When ZrPdSi [P-6m2] is calculated with r2SCAN, the density is 7.488 g/cm³, the mean distance to the nearest neighbour is 2.609 Å, the lattice constant a is 4.241 Å, the lattice constant c is 3.213 Å and the mean distance from the Zr site to its 14 nearest neighbours is 2.969 Å. When Sr2MgAl2In [Cm] is calculated with r2SCAN, the density is 3.647 g/cm³, the mean distance to the nearest neighbour is 3.040 Å, the lattice constant a is 11.59 Å, the lattice constant b is 4.920 Å, the lattice constant c is 8.049 Å and the β of the conventional cell is 133.0 °. We ran r2SCAN on TaMoW2 [P2/m] and found that its density is 16.47 g/cm³, its mean distance to the nearest neighbour is 2.748 Å, its lattice constant a is 2.771 Å, its lattice constant b is 4.519 Å, its lattice constant c is 5.276 Å and its β of the conventional cell is 100.4 °. When AgGa [P-6m2] is calculated with r2SCAN, the density is 8.683 g/cm³, the lattice constant a is 2.973 Å and the mean distance from the Ag site to its 12 nearest neighbours is 2.889 Å. We ran r2SCAN on Ga5N2PAs2 [R3m] and found that its density is 5.306 g/cm³, its mean distance to the nearest neighbour is 2.152 Å, its lattice constant a is 3.661 Å, its lattice constant c is 45.09 Å and its mean distance from the Ga site to its first shell of neighbours is 2.233 Å. When Ba3GeS2O3 [R3m] is calculated with r2SCAN, the density is 4.535 g/cm³, the mean distance to the nearest neighbour is 2.261 Å, the lattice constant a is 8.327 Å, the lattice constant c is 10.91 Å, the mean distance from O to its nearest neighbour is 1.776 Å and the mean distance from S to its nearest neighbour is 2.614 Å. When K2GaInO4 [P2/m] is calculated with r2SCAN, the density is 5.100 g/cm³, the mean distance to the nearest neighbour is 2.229 Å, the lattice constant a is 5.506 Å, the lattice constant b is 3.189 Å, the lattice constant c is 6.327 Å and the β of the conventional cell is 106.7 °. When Ga4SbP3 [P-43m] is calculated with HSE06, the density is 4.582 g/cm³, the mean distance to the nearest neighbour is 2.422 Å, the lattice constant a is 5.634 Å, the mean distance from P to its 4 nearest neighbours is 2.403 Å and the mean distance from Sb to its 4 nearest neighbours is 2.559 Å. We ran r2SCAN on BaB2ZrO6 [R-3] and found that its density is 4.372 g/cm³, its mean distance to the nearest neighbour is 1.586 Å, its lattice constant a is 5.183 Å, its lattice constant c is 16.95 Å and its mean distance from the Zr site to its 6 nearest neighbours is 2.086 Å. We ran r2SCAN on Nb4Pt [R-3m] and found that its density is 10.86 g/cm³, its mean distance to the nearest neighbour is 2.772 Å, its lattice constant a is 4.632 Å, its lattice constant c is 14.00 Å and its mean distance from the Nb site to its 14 nearest neighbours is 3.010 Å. We ran r2SCAN on Ag5Cu3 [P4/mmm] and found that its density is 10.02 g/cm³, its mean distance to the nearest neighbour is 2.696 Å and its lattice constant a is 2.827 Å. When LaIrAl3 [I4mm] is calculated with PBEsol, the density is 6.911 g/cm³, the mean distance to the nearest neighbour is 2.609 Å, the lattice constant a is 4.274 Å, the lattice constant c is 10.84 Å and the mean distance from the Al site to its first shell of neighbours is 2.636 Å. We ran HSE06+D3 on H [P6_3/mmc] (at 2 GPa) and found that its density is 0.221 g/cm³, its mean distance to the nearest neighbour is 0.742 Å, its shortest distance from H to its first shell of neighbours is 0.742 Å and its longest distance from H to its first shell of neighbours is 0.742 Å. In experiments on H2 (hcp, P63/mmc) at ambient pressure, the density is 0.088 g/cm³ (4 K). When CuAg [P4/nmm] is calculated with r2SCAN, the density is 9.899 g/cm³, the mean distance to the nearest neighbour is 2.585 Å, the lattice constant a is 2.811 Å, the lattice constant c is 7.276 Å and the mean distance from the Cu site to its 12 nearest neighbours is 2.661 Å. Measurements on CuAg (amorphous) find a density of 9.75 g/cm³ (metallic glass). When CaZnGa [P6_3/mmc] (at 0.5 GPa) is calculated with PBEsol, the density is 4.787 g/cm³, the mean distance to the nearest neighbour is 2.745 Å and the mean distance from the Ga site to its 10 nearest neighbours is 2.997 Å. We ran r2SCAN on La2BCl [R-3m] and found that its density is 5.171 g/cm³, its mean distance to the nearest neighbour is 2.883 Å, its lattice constant a is 4.123 Å, its lattice constant c is 21.21 Å and its mean distance from the B site to its 6 nearest neighbours is 2.791 Å.